According to HSE06 + spin-orbit coupling, holes in the valence band of rhombohedral Al2BaO7Sb2 (space group R32, No. 155) has a thermopower S with 1e+18 carriers/cm³ at room temperature of 588 μV K⁻¹, a thermopower S with 1e+19 carriers/cm³ at room temperature of 391 μV K⁻¹, a thermopower S with 1e+20 carriers/cm³ at room temperature of 204 μV K⁻¹ and a thermopower S with 1e+21 carriers/cm³ at room temperature of 73 μV K⁻¹.
According to HSE06 + spin-orbit coupling, holes in the valence band of monoclinic NSbSr2Zn (space group P2_1/m, No. 11) has a thermopower S with 1e+18 carriers/cm³ at room temperature of 391 μV K⁻¹, a thermopower S with 1e+19 carriers/cm³ at room temperature of 204 μV K⁻¹ and a thermopower S with 1e+20 carriers/cm³ at room temperature of 73 μV K⁻¹.
At the HSE06 + spin-orbit coupling level, electrons in LaAlGe (space group I41md) shows a thermopower S with 1e+18 carriers/cm³ at room temperature of -9 μV K⁻¹, a thermopower S with 1e+19 carriers/cm³ at room temperature of -12 μV K⁻¹, a thermopower S with 1e+20 carriers/cm³ at room temperature of -35 μV K⁻¹ and a thermopower S with 1e+21 carriers/cm³ at room temperature of -45 μV K⁻¹.
According to HSE06 + spin-orbit coupling, holes in the valence band of orthorhombic Ag5BiSe4 (space group Immm, No. 71) has a thermopower S with 1e+18 carriers/cm³ at room temperature of 557 μV K⁻¹, a thermopower S with 1e+19 carriers/cm³ at room temperature of 360 μV K⁻¹, a thermopower S with 1e+20 carriers/cm³ at room temperature of 171 μV K⁻¹ and a thermopower S with 1e+21 carriers/cm³ at room temperature of 28 μV K⁻¹.
At the r2SCAN + spin-orbit coupling level, electrons in Rb2LiVO4 (space group Cmc21) (remark: The electrons are so heavy that they may hop rather than move in bands, which the calculation assumes) shows a thermopower S with 1e+18 carriers/cm³ at room temperature of -756 μV K⁻¹, a thermopower S with 1e+19 carriers/cm³ at room temperature of -557 μV K⁻¹, a thermopower S with 1e+20 carriers/cm³ at room temperature of -360 μV K⁻¹ and a thermopower S with 1e+21 carriers/cm³ at room temperature of -169 μV K⁻¹.
At the r2SCAN + spin-orbit coupling level, holes in the valence band of tetragonal copper tungsten sulfide (space group P-42m, No. 111) shows a thermopower S with 1e+18 carriers/cm³ at room temperature of 613 μV K⁻¹, a thermopower S with 1e+19 carriers/cm³ at room temperature of 417 μV K⁻¹, a thermopower S with 1e+20 carriers/cm³ at room temperature of 236 μV K⁻¹ and a thermopower S with 1e+21 carriers/cm³ at room temperature of 91 μV K⁻¹.
At the r2SCAN + spin-orbit coupling level, holes in RbSmSe2 (space group R-3m) shows a thermopower S with 1e+18 carriers/cm³ at room temperature of 448 μV K⁻¹, a thermopower S with 1e+19 carriers/cm³ at room temperature of 257 μV K⁻¹, a thermopower S with 1e+20 carriers/cm³ at room temperature of 107 μV K⁻¹ and a thermopower S with 1e+21 carriers/cm³ at room temperature of 35 μV K⁻¹.
At the HSE06 + spin-orbit coupling level, conduction-band electrons in tetragonal ordered Mg0.8Cd0.2S (space group I-4m2, No. 119) shows a thermopower S with 1e+18 carriers/cm³ at room temperature of -326 μV K⁻¹, a thermopower S with 1e+19 carriers/cm³ at room temperature of -146 μV K⁻¹ and a thermopower S with 1e+20 carriers/cm³ at room temperature of -38 μV K⁻¹.
At the r2SCAN + spin-orbit coupling level, holes in the valence band of trigonal C2PdRb2 (space group P-3m1, No. 164) shows a thermopower S with 1e+18 carriers/cm³ at room temperature of 716 μV K⁻¹, a thermopower S with 1e+19 carriers/cm³ at room temperature of 518 μV K⁻¹, a thermopower S with 1e+20 carriers/cm³ at room temperature of 318 μV K⁻¹ and a thermopower S with 1e+21 carriers/cm³ at room temperature of 112 μV K⁻¹.
According to r2SCAN + spin-orbit coupling, holes in Sr(PF6)F (space group P-1) has a thermopower S with 1e+18 carriers/cm³ at room temperature of 707 μV K⁻¹, a thermopower S with 1e+19 carriers/cm³ at room temperature of 509 μV K⁻¹, a thermopower S with 1e+20 carriers/cm³ at room temperature of 309 μV K⁻¹ and a thermopower S with 1e+21 carriers/cm³ at room temperature of 94 μV K⁻¹.
At the HSE06 + spin-orbit coupling level, holes in the valence band of rhombohedral ordered SrSe0.5S0.5 (space group R-3m, No. 166) shows a thermopower S with 1e+18 carriers/cm³ at room temperature of 469 μV K⁻¹, a thermopower S with 1e+19 carriers/cm³ at room temperature of 280 μV K⁻¹, a thermopower S with 1e+20 carriers/cm³ at room temperature of 133 μV K⁻¹ and a thermopower S with 1e+21 carriers/cm³ at room temperature of 44 μV K⁻¹.
At the r2SCAN + spin-orbit coupling level, holes in the valence band of stannite Cu2GeHgS4 (remark: The undoped crystal's own electrons and holes change the coefficient by 10 μV/K or more up to 10¹⁹ per cm³ at 600 K and up to 10²⁰ at 900 K, and the second set's often at heavier doping and lower temperature too. Those values, of which some even have their sign reversed, hang on the gap, and on giving electrons and holes the same relaxation time. r2SCAN usually makes a gap too narrow. HSE06 gives these bands a gap of 1.09 eV) shows a thermopower S with 1e+18 carriers/cm³ at room temperature of 562 μV K⁻¹, a thermopower S with 1e+19 carriers/cm³ at room temperature of 374 μV K⁻¹, a thermopower S with 1e+20 carriers/cm³ at room temperature of 206 μV K⁻¹ and a thermopower S with 1e+21 carriers/cm³ at room temperature of 73 μV K⁻¹.
At the r2SCAN + spin-orbit coupling level, conduction-band electrons in monoclinic BiF7Ge (space group P2_1, No. 4) shows a thermopower S with 1e+18 carriers/cm³ at room temperature of -518 μV K⁻¹, a thermopower S with 1e+19 carriers/cm³ at room temperature of -323 μV K⁻¹, a thermopower S with 1e+20 carriers/cm³ at room temperature of -148 μV K⁻¹ and a thermopower S with 1e+21 carriers/cm³ at room temperature of -63 μV K⁻¹.
At the r2SCAN + spin-orbit coupling level, holes in the valence band of triclinic C26H32N4O8Zn (space group P-1, No. 2) (remark: The holes are so heavy that they may hop rather than move in bands, which the calculation assumes) shows a thermopower S with 1e+18 carriers/cm³ at room temperature of 696 μV K⁻¹, a thermopower S with 1e+19 carriers/cm³ at room temperature of 497 μV K⁻¹, a thermopower S with 1e+20 carriers/cm³ at room temperature of 297 μV K⁻¹ and a thermopower S with 1e+21 carriers/cm³ at room temperature of 71 μV K⁻¹.
At the hybrid DFT (HSE06) level, conduction-band electrons in tetragonal BNdPt3 (space group P4mm, No. 99) shows a thermopower S with 1e+18 carriers/cm³ at room temperature of 0 μV K⁻¹, a thermopower S with 1e+19 carriers/cm³ at room temperature of 0 μV K⁻¹, a thermopower S with 1e+20 carriers/cm³ at room temperature of 0 μV K⁻¹ and a thermopower S with 1e+21 carriers/cm³ at room temperature of -2 μV K⁻¹.
According to HSE06 + spin-orbit coupling, conduction-band electrons in β-cadmium orthotellurate has a thermopower S with 1e+18 carriers/cm³ at room temperature of -320 μV K⁻¹, a thermopower S with 1e+19 carriers/cm³ at room temperature of -141 μV K⁻¹ and a thermopower S with 1e+20 carriers/cm³ at room temperature of -38 μV K⁻¹.